DFT results

r2SCAN+rVV10 run on TaB2 (0001) [P6/mmm]/TaN (100) [Fm-3m], fit 2 finished: work of separation = 3.89 J/m2, shortest nearest-neighbour distance across the interface = 2.22 Å, contact potential difference (CPD) = 1.83 eV
r2SCAN+rVV10 run on RbHoO2 (0001) [R-3m]/Ge (111) [Fd-3m] finished: work of separation = 0.494 J/m2, shortest nearest-neighbour distance across the interface = 3.72 Å, interfacial dipole shift = -3.82 eV